MACE-MPA-0 (machine-learned potential) predicts that TaNbN2 (P3m1, trigonal) (remark: without LO-TO splitting) has a top zone-centre optical mode of 480 cm^-1.
GFN1-xTB (tight binding) predicts that SnSi3 (P3m1) (-1.6% uniaxial strain along [11-20]) (remark: without LO-TO splitting) has a top zone-centre optical mode of 450 cm^-1.